Simulation summary

MnBaP2S8 [P-3, #147]; MACE-MPA-0 (machine-learned potential); G_H: 19.15 GPa; Young's modulus (Voigt–Reuss–Hill average): 46.47 GPa; elastic stiffness coefficient c11: 68.84 GPa; elastic stiffness coefficient c12: 16.16 GPa; elastic stiffness coefficient c13: 13.18 GPa; elastic stiffness coefficient c33: 34.17 GPa
NiPtSi2 [P2_1/m, #11]; SevenNet-0 (machine-learned potential); G_H: 39.72 GPa; Young's modulus (Voigt–Reuss–Hill average): 110.4 GPa; isotropic Poisson ratio (VRH): 0.389; longitudinal wave speed c_L in a polycrystal: 4.857 km/s; shear sound speed (polycrystalline): 2.068 km/s; θ_D from the mean sound velocity: 289.8 K